Simulation summary

hydroxylated α-cristobalite SiO2(101) (single silanols, 4.9 OH/nm²), Sb atom (in I2Sb; bonded to 2 I, and to O of the surface) of the adsorbed product of the step O-H* + SbI3 → O-SbI2* + HI, coverage 0.61 per nm² by r2SCAN ΔSCF on r2SCAN+rVV10 geometries (remark: its lab check passed, but had no case like this; its calibration, in a metal, may not carry over; the product may have lower forms; less sure, as electrons probably drifted into a level that the hole pulls down) → Sb 3d5/2 core ionization energy (relative to the vacuum level of the surface with no adsorbate, calibrated using one experimental peak) 536.22 eV